Within DFT-r2SCAN, LuRhZn4 (space group F-43m) is found to have a theoretical VBM–CBM gap of 0.2 eV. ScNi3Zn2 (space group P6/mmm) was studied in DFT-r2SCAN, where its atomic volume equals 14 Å³ per atom. Within r2SCAN+U, Rb2MnF6 (space group P63mc) is found to have an average Rb Bader charge of 0.93 e, an average Mn Bader charge of 2.25 e and an average F Bader charge of -0.68 e. Within DFT-r2SCAN, TiMnCo2 (space group P4/mmm) is found to have a reflectance at 450 nm of 58 %, a reflectance at 550 nm of 57 %, a reflectance at 633 nm of 54 % and a reflectance at 650 nm of 53 %. CsAsP2Se7 (space group C2) was studied in r2SCAN+rVV10, where its average Cs Bader charge equals 0.83 e, its average As Bader charge equals 0.70 e, its average P Bader charge equals 0.53 e and its average Se Bader charge equals -0.37 e. BaAuScTe3 (space group P21/m) was studied in r2SCAN+rVV10, where its theoretical SOC-corrected minimum direct gap equals 0.35 eV. Cr6GaSi (space group Pm-3) was studied in DFT-r2SCAN, where its interband ε_2 at 3 eV equals 23 and its interband ε_2 at 5 eV equals 11. Ac2TiN3H (space group Immm) was studied in DFT-r2SCAN, where its main component V_zz of the EFG tensor at H equals 0.89 ×10²¹ V/m², its H-site field-gradient asymmetry parameter equals 0.06, its magnitude of the H quadrupole coupling constant equals 0.061 MHz and its highest nuclear quadrupole resonance frequency of hydrogen equals 0.047 MHz. Within DFT-r2SCAN, NpPt (space group Cmcm) is found to have a ρλ along the worst axis of 19.6 ×10⁻¹⁶ Ω m². Within DFT-r2SCAN, Li2SrCu2As2 (space group R-3m) is found to have a 400–700 nm absorption cross section per volume of a sphere in water in the small-particle limit of 11 μm²/μm³ and a 700–1350 nm absorption cross section per volume of a sphere in water in the small-particle limit of 1.2 μm²/μm³. Within DFT-r2SCAN, CoMn2Te4 (space group Fd-3m) is found to have a magnetization of 0.33 T and a spin polarization of the density of states at the Fermi level of 70 %. LiMoF4 (space group P21/c) was studied in r2SCAN+U, where its AFM–PM transition temperature T_N equals 3.6 K, its magnetic ordering temperature in the mean-field approximation equals 5.8 K, its paramagnetic Curie temperature θ_p equals -5.2 K, its magnon band width equals 1.1 meV, its maximum magnon propagation speed equals 0.38 km/s and its minimum magnon velocity v_min equals 0.18 km/s. Within r2SCAN+rVV10, NaBiGe2Cl8 (space group P-1) is found to have an electron mass 8° off the [1−10] direction of 0.46 m0, an electron mass 4° off the [11−1] direction of 2.8 m0 and an electron mass 5° off the [111] direction of 4.4 m0. Within r2SCAN+rVV10, BaAg2BiP (space group P4/nmm) is found to have a single-crystal elastic constant C11 of 89.8 GPa, a single-crystal elastic constant C12 of 52.6 GPa, a single-crystal elastic constant C13 of 47.4 GPa, a single-crystal elastic constant C33 of 93.0 GPa, a single-crystal elastic constant C44 of 30.4 GPa and a single-crystal elastic constant C66 of 30.0 GPa. MgIrCuAl (space group F-43m) was studied in DFT-r2SCAN, where its dip position in the reflection spectrum equals 420 nm and its reflectivity at the bottom of the spectral dip equals 41 %. Within DFT-HSE06, Ca5CoO6 (space group C2/m) is found to have a theoretical VBM–CBM gap of 4.2 eV. C10H13N5O4 (space group P21) was studied in r2SCAN+rVV10, where its hole effective mass along [010] equals 5.8 m0. Rb2LiUCl6 (space group Fm-3m) was studied in r2SCAN+U, where its ΔE_f equals -2.2 eV atom⁻¹. Within DFT-r2SCAN, Ca2PaH8 (space group Immm) is found to have a main component V_zz of the EFG tensor at Ca of 0.86 ×10²¹ V/m², a Ca-site field-gradient asymmetry parameter of 0.20, a magnitude of the Ca quadrupole coupling constant of 0.853 MHz and a highest nuclear quadrupole resonance frequency of calcium of 0.182 MHz. Within r2SCAN shifted to the HSE06 gap, SrCaBiCmO6 (space group P-1) is found to have a direct optical absorption onset E_onset at 1 μm⁻¹ of 2.81 eV, a theoretical offset of the absorption onset above the band gap of 0.24 eV, a direct optical absorption onset E_onset at 10 μm⁻¹ of 2.96 eV, an absorption coefficient at 589 nm from direct transitions of 0.00 per μm and a photovoltaic efficiency limit of a 0.5 μm film from direct optical transitions of 6.4 %. Within r2SCAN+U, K2NaMoF6 (space group Fm-3m) is found to have a per-atom electron population of the occupied K(3p) states of 6.0, a DOS-weighted average of E − E_VBM over occupied K 3p states of -12.87 eV, a per-atom electron population of the occupied Mo(4d) states of 3.9, a DOS-weighted average of E − E_VBM over occupied Mo 4d states of -2.54 eV, a per-atom electron population of the occupied F(2p) states of 5.7 and a DOS-weighted average of E − E_VBM over occupied F 2p states of -4.25 eV. Y3AgAl3Si2 (space group P-62m) was studied in DFT-r2SCAN, where its atomic volume equals 20 Å³ per atom. VW3Cr2B4 (space group Amm2) was studied in DFT-r2SCAN, where its G equals 230 GPa, its elastic modulus equals 560 GPa, its ν equals 0.22, its crystallographic density D_x equals 12.1 g/cm3, its bulk modulus equals 333 GPa and its elastic anisotropy (universal index) equals 0.07. CsHgAlF6 (space group Imma) was studied in DFT-r2SCAN, where its per-atom electron population of the occupied Cs(5p) states equals 6.0, its DOS-weighted average of E − E_VBM over occupied Cs 5p states equals -5.05 eV, its per-atom electron population of the occupied Hg(5d) states equals 9.9, its DOS-weighted average of E − E_VBM over occupied Hg 5d states equals -3.74 eV, its per-atom electron population of the occupied Al(3p) states equals 0.5 and its DOS-weighted average of E − E_VBM over occupied Al 3p states equals -4.20 eV. Within DFT-r2SCAN, ZrMn2BC (space group Cmcm) is found to have an atomic volume of 11 Å³ per atom. Within r2SCAN+U+rVV10, TlVI3 (space group C2/c) is found to have a hull distance of 36 meV atom⁻¹, a crystallographic density D_x of 5.96 g/cm3 and an E_form (SOC) of -0.672 eV atom⁻¹. Nd4PmTm3Se8 (space group R-3m) was studied in DFT-HSE06 (remark: 4f levels left out), where its theoretical VBM–CBM gap equals 0.0 eV. PtSnTe4 (space group P2/m) was studied in r2SCAN+rVV10 (remark: metallic, and in good metals electrons carry most of the heat), where its Pugh ratio (K/G) equals 1.98, its P-wave velocity V_P equals 2.86 km/s, its transverse acoustic velocity equals 1.57 km/s, its average sound speed v_avg equals 1.75 km/s, its characteristic Debye temperature Θ equals 171 K and its minimum lattice contribution to the thermal conductivity equals 0.36 W m⁻¹ K⁻¹. Within DFT-r2SCAN, gamma′-Cu3Al is found to have a copper 3d density of states at the Fermi energy per eV per copper atom of 0.10 and an aluminum 3p density of states at the Fermi energy per eV per aluminum atom of 0.44. Within DFT-r2SCAN, La6CoRh (space group R-3) is found to have a lightness in the CIE L*a*b* color space of 81, a CIELAB a* (+ red, − green) of 1, a CIELAB yellow-blue coordinate b* of 2 and a CIE 1976 a,b chroma of 2. Within DFT-r2SCAN, Ti2PdPtZn4 (space group P-4m2) is found to have a G of 34.3 GPa, an elastic modulus of 95.7 GPa, a ν of 0.39, a crystallographic density D_x of 9.42 g/cm3, a bulk modulus of 151 GPa and an elastic anisotropy (universal index) of 14. Within DFT-r2SCAN, LaY2Ir2PtZn3 (space group Amm2) is found to have a distance between the nearest platinum and zinc atoms of 2.59 Å, a distance between the nearest iridium and zinc atoms of 2.68 Å, a distance between the nearest yttrium and iridium atoms of 2.91 Å and a distance between the nearest lanthanum and iridium atoms of 2.94 Å.